First-principles data

1. scandium selenide ScSe2 (No. 2), 2D slab, 1L: rVV10 E_vac − E_VBM 6.1 eV
2. lithium oxide (Li2O), slab model of the (311) surface, approx. thickness 14 Å, Ag instead of the outermost Li: PBEsol E_vac − E_VBM 4.8 eV
3. Sb2S3, sheet: HSE06 E_vac − E_VBM 5.3 eV
4. rubidium scandium sulfide RbScS2 (No. 166), (11-20) face, 9.5 Å slab: HSE06 E_vac − E_VBM 4.7 eV
5. Hf2Pt2S3Se5, V_{Se} (q = 0) center (site 2 of 3) in a sheet, periodic cell with 36 atoms: HISS (remark: doubtful) E_vac − E_VBM 6.3 eV
6. barium aluminum tin hydride BaAlSnH, slab model of the (11-20) surface, around 11 Å in thickness, indices relative to the ordered structure's axes, outermost H exchanged for Cl: HSE06 E_vac − E_VBM 4.3 eV
7. RbLuO2 (P63/mmc), (11-20) surface, 6.8 Å film: BEEF-vdW E_vac − E_VBM 3.2 eV
8. (100)-oriented MgCd2S2Se surface (No. 44), 4.1 Å slab: r²SCAN E_vac − E_VBM 6.3 eV
9. chromium(III) oxychloride (CrOCl) (No. 59), 2D slab, 1L: r2SCAN+rVV10 E_vac − E_VBM 6.5 eV
10. (10-10)-oriented Pb3CdS2Se2 surface (No. 166), 3.6 Å slab: N12 E_vac − E_VBM 4.1 eV
11. BaCaCdAsBi (Cmc21), (110) surface, 8.9 Å film: LDA E_vac − E_VBM 3.6 eV
12. Ca-Zn-Bi compound CaZn2Bi2 (No. 164), (11-20) face, 9.1 Å slab: HSE06 E_vac − E_VBM 4.0 eV
13. (110)-oriented cubic mercuric fluoride surface, 9.8 Å slab: vdW-DF E_vac − E_VBM 7.4 eV
14. magnesium silicide (Mg2Si) (No. 225), (311) face, 17.2 Å slab: HSE12s E_vac − E_VBM 3.9 eV
15. mercury sulfide (HgS) (No. 31), (100) face, 3.8 Å slab: HSEsol E_vac − E_VBM 5.8 eV [lab value: HgS (phase not stated): ionisation energy 5.9 eV (photoelectric threshold)]
16. InGaAs2 (P-4m2), (100) surface, 18.7 Å film: HISS E_vac − E_VBM 5.4 eV